Calculated properties

Crystal; System; Theory; Remark; Areal density of contacts from the film's O to the electrode's Au [per nm²]; Shortest length of contacts from the film's O to the electrode's Au [Å]; Mean length of contacts from the film's O to the electrode's Au [Å]; Areal density of contacts from the film's Zr to the electrode's Au [per nm²]; Shortest length of contacts from the film's Zr to the electrode's Au [Å]; Mean length of contacts from the film's Zr to the electrode's Au [Å]
orthorhombic (Pca2_1) Hf0.5Zr0.5O2(001) ferroelectric capacitor with Au(111) electrodes at zero bias; 8 cation planes thick, ordered alloy, fcc Au strained to fit the film, abrupt single-domain model, polarization counted from cubic fluorite, at the interface that the polarization points away from; r2SCAN+rVV10; "not checked against measurements; an electrode reconstructed; the film reconstructed here"; 6.3; 2.12; 2.18; 5.0; 3.45; 3.61